DFT results

Formula & Symmetry & Theory & Vibrational free energy (50 K) [meV/atom] & Vibrational free energy (100 K) [meV/atom] & Vibrational free energy (200 K) [meV/atom] & Vibrational free energy (298 K) [meV/atom] & Vibrational free energy (600 K) [meV/atom] & Vibrational free energy (1000 K) [meV/atom] \\
\hline
LiO6OsSr3 & No. 167 & r²SCAN & 55 & 53 & 41 & 21 & -78 & -266 \\